DFT results

Calculations on Ba4MgTe5 (R-3m) with r2SCAN+D3(BJ) yield a mean clamped-ion dielectric constant of 5.834, an orientationally averaged refractive index in the long-wavelength limit of 2.415 and a birefringence (ne − no) of 0.003.
With PBEsol, we obtain for HgHBr (P1) a mean clamped-ion dielectric constant of 3.932 and an orientationally averaged refractive index in the long-wavelength limit of 1.983.
With r2SCAN+D3(BJ)-ATM, we obtain for hexagonal beta-CuCNS a mean clamped-ion dielectric constant of 4.587, an orientationally averaged refractive index in the long-wavelength limit of 2.142 and a birefringence (ne − no) of 0.562.
With r²SCAN, we obtain for Rb₂KAu₃Bi₂ (#166) (at 3 GPa) (remark: doubtful) a mean clamped-ion dielectric constant of 11.18 and an orientationally averaged refractive index in the long-wavelength limit of 3.343.